Simulation summary

HSE predicts that CuAu-ordered GaAlAs$_2$ [P$\bar{4}$m2] has a calculated lowest direct bandgap of 1.97 eV.
HSE gives CaCN$_2$ [R$\bar{3}$m] a calculated lowest direct bandgap of 5.59 eV, a crystallographic density D$_x$ of 2.28 g/cm³ and an E$_{hull}$ (compound itself excluded from the hull) of -430 meV/atom. In experiments on it, the density is 2.29 g/cm³ (given as specific gravity).